First-principles data

crystal  space group  functional  spectral position of the reflectivity minimum [nm]  reflectance at the dip [%]
ScZr$_{2}$Ga$_{9}$  No. 123  r2SCAN  620  56
Hf4MnIr3  I4/mmm  r2SCAN  710  47
CaHf$_{2}$N$_{3}$  No. 71  r2SCAN  560  19
Ce$_{2}$AmBi$_{3}$  No. 164  r²SCAN+rVV10  460  35
YScSb  No. 139  r²SCAN+rVV10  580  31
Sc$_{8}$As$_{3}$PSe$_{3}$  No. 166  r2SCAN  610  21
MgMnRuGa  No. 216  r2SCAN  700  50
LaMg3Al8  P3m1  r2SCAN  630  74